PBEsol on HSE06 geometries predicts that the nitrogen-nitrogen pair (NO–NO) in wurtzite ZnO in #186 (charge -1, spin 1/2, about Cs symmetry, nucleus: O with 4 Zn at 1.96 to 2.02 Å, 3.22 Å from the atom with the most spin, mean of 2 alike) has an isotropic ¹⁷O hyperfine coupling a of -5.68 MHz, an axial ¹⁷O hyperfine coupling b (A∥ = a + 2b) of -3.49 MHz, a quadrupole coupling eQVzz/h of ¹⁷O of 0.28 MHz and a net spin on the atom (in its Voronoi cell) of 0.021 electrons.